Simulation summary

Crystal  System  Functional  Remark  Stable charge state for EF from EV to EC in ZnO [e]
interstitial H near the interface of amorphous Al2O3 on ZnO(11-20)  in ZnO, 5.5 Å from interface 1, +1 charge state attached to 1 O, -1 charge state attached to 3 Zn  HSE06  one site in one model; shallow levels aren't counted  1